* FI₂KSn in P2₁/m, under biaxial strain of +3% in the (001) plane: rVV10 E_strained − E_unstrained 3.710 meV/atom, half-trace of the in-plane stress tensor (compression negative) 0.558 GPa
* Cu₃Ir₂Pt in P-6m2, under biaxial strain of +2.25% in the (0001) plane: r2SCAN-L (remark: doubtful) E_strained − E_unstrained 16.42 meV/atom
* scheelite lutetium orthovanadate, applied [100]–[001] shear of +3%: PET-OMat-S (machine-learned potential) E_strained − E_unstrained 1.698 meV/atom, shear stress 1.578 GPa
* zinc-blende ZnSe in F-43m, +3% uniaxial strain along [111]: DFT-r2SCAN E_strained − E_unstrained 6.313 meV/atom, uniaxial normal stress (compression negative) 3.103 GPa